Simulation summary

compound  system  method  remark  result
alpha-cristobalite SiO2 (101) surface, single silanol coverage 4.9 /nm²  reaction O-H* + TaCl5 → O-TaCl4* + HCl (first ligand exchange), 1.63 nm² supercell  transition-state theory on r2SCAN+rVV10  this method missed its lab check on barriers; the products lie above the transition state  log10(k/s⁻¹) from the adsorbed state at 100 °C 6.6; log10(k/s⁻¹) from the adsorbed state at 200 °C 7.8; log10(k/s⁻¹) from the adsorbed state at 300 °C 8.6; log10(k/s⁻¹) from the adsorbed state at 400 °C 9.1
H/Si(110) surface, H-covered everywhere but the reaction site  reaction Ge2H6(g) → GeH3* + GeH3* (dissociative adsorption; GeH3 goes to the Si atom and GeH3 to the Ge atom) at two bonded surface atoms (bare Si and bare Ge), 1.25 nm² supercell  transition-state theory on HSE06-D3(BJ)//r2SCAN+rVV10  r2SCAN+rVV10 missed its lab check on barriers  log10(k/s⁻¹) from the adsorbed state at 800 °C 10.2; log10(k/s⁻¹) from the adsorbed state at 1000 °C 10.5
2×1-reconstructed Si(001), otherwise Br-terminated  reaction SiH3CH3(g) → SiH2CH3* + H* (dissociative adsorption) at the two atoms of one dimer (bare Si and bare Si), 2.36 nm² supercell  transition-state theory on r2SCAN+rVV10  this method missed its lab check on barriers  log10(k/s⁻¹) from the adsorbed state at 800 °C 11.4; log10(k/s⁻¹) from the adsorbed state at 1000 °C 11.6